Computed values

formula & space group & method & result \\
\hline
AgSnSb2Te4 & P2/m & r²SCAN+rVV10 & formation energy per atom -0.08 eV per atom \\
orthorhombic Rh$_{2}$AsO$_{6}$ & Pnnm & DFT-r2SCAN & formation energy per atom -1.05 eV per atom \\
monoclinic Au$_{4}$Pd$_{2}$Hf & C2/m & DFT-r2SCAN & reflectivity at 450 nm 49 %; reflectivity at 550 nm 54 %; reflectivity at 633 nm 55 %; reflectivity at 650 nm 55 % \\
La2AgSi & P21/m & DFT-r2SCAN & cell volume per atom 27.8 Å^3/atom \\
tetragonal CaSr$_{4}$Se$_{5}$ & I4/mmm & DFT-HSE06 & computed energy gap 3.03 eV \\
monoclinic Sn$_{3}$W$_{2}$Sc$_{4}$C$_{3}$ & C2/c & DFT-r2SCAN & plasma frequency ω$_{p}$ 2.23 eV; root-mean-square Fermi velocity 3.51 ×10⁵ m/s; product of electrical resistivity ρ and carrier mean free path λ 40.9 ×10⁻¹⁶ Ω m²; lowest plasma frequency ω$_{p}$ 1.61 eV; largest principal plasma frequency 2.69 eV; ρλ along the most favorable axis 33.1 ×10⁻¹⁶ Ω m² \\
monoclinic Au$_{2}$PdMg$_{8}$ & C2/m & DFT-r2SCAN & electronic density of states at the Fermi level N(E$_{F}$) 0.32 per eV per atom \\
HfNbPd & P4/nmm & DFT-r2SCAN & average volume of hafnium atoms by Bader partitioning 14.8 Å3; average volume of niobium atoms by Bader partitioning 19.6 Å3; average volume of palladium atoms by Bader partitioning 19.9 Å3 \\